Simulation summary

TaNbAsP [Pmm2] (2/2 SL) was studied in DFT-PBEsol, where its density equals 9.672 g/cm³, its mean distance to the nearest neighbour equals 2.539 Å, its lattice constant a equals 3.353 Å, its lattice constant b equals 3.396 Å, its lattice constant c equals 11.45 Å and its mean distance from Nb to its 6 nearest neighbours equals 2.563 Å.
Within DFT-HSE06, a 2D slab of WSSe (parallel-stacked bilayer, Se on top of W) (remark: doubtful) is found to have an electron affinity of 4.5 eV.
HfTiCN [P3m1] was studied in vdW-DF-cx, where its formation energy equals -1.4 eV per atom.
MoWGe₂Si₂ [Cmm2] (2/2 SL) was studied in DFT-PBE, where its formation energy equals -0.2 eV per atom.
Within SevenNet-0 (machine-learned potential), WSiGe [Pmmn] (2 + 2 superlattice) is found to have a shear modulus (Hill average) of 51.20 GPa, a Young's modulus (Hill average) of 140.0 GPa, a Poisson's ratio (Hill average) of 0.367, a longitudinal speed of sound in a polycrystal of 4.749 km/s, a transverse speed of sound in a polycrystal of 2.175 km/s and an elastic Debye temperature of 298.9 K.
Within WC, Nb₂CN [R3̄m] is found to have a computed band gap of 0.0 eV.
Within r2SCAN+rVV10, a 2D slab of Si (elemental silicon) (remark: doubtful) is found to have a work function of 4.7 eV.
Fe₂PdPtNi₄ [Pmm2] (1/1 SL) was studied in DFT-PBEsol, where its density of states within about 0.4 eV of the Fermi level equals 0.938 states/eV per atom, its spin polarisation near the Fermi level equals -56.70 % and its largest spin moment on one atom equals 2.990 μB.